First-principles data

Within DFT-LDA, CsMg4SbAs2 (P4/mmm) (remark: doubtful) is found to have a mean electron mass of 0.18 electron masses.
Ca1 Pb4 S5 (#87) was studied in DFT (r2SCAN), where its mean electron mass equals 0.27 electron masses.
Experimentally, ZnS (phase not stated) has an electron mass of 0.28 m_e (at Γ). 4H-zinc sulfide was studied in vdW-DF2, where its mean electron mass equals 0.14 electron masses.
Ge2H2Cl4 (P21/c) was studied in PBEsol+D3(BJ) (remark: doubtful), where its mean electron mass equals 2.13 electron masses.
C18H10Cl2 (P-1) (at 1 GPa) was studied in HISS (remark: doubtful), where its mean electron mass equals 3.66 electron masses.
Within vdW-DF-C09, C10CdMn2O10 (P-1) (remark: doubtful) is found to have a mean electron mass of 3.09 electron masses.
monoclinic AgCNS (-1.5% biaxial strain in the (100) plane) was studied in DFT (PBEsol) (remark: doubtful: it relaxed to a cell whose proportions differ from the given one's by over 8%), where its mean electron mass equals 0.71 electron masses.
Within mBJ, ordered Si0.5Ge2.5N4 (#6) (+1.8% shear strain between [001] and [010]) is found to have a mean electron mass of 0.33 electron masses.